First-principles data

V_O–F complex near the a-Al2O3/a-InGaZnO4 interface, 6.6 angstroms inside the InGaZnO4 (amorphous) from interface 2 by DFT-HSE06 (remark: one site in one model; a lower structure may be missing; not checked against measurements) => binding energy (positive if bound) relative to interstitial F 6.3 Å into the amorphous InGaZnO4 (Fermi level at the VBM of amorphous InGaZnO4) 1.46 eV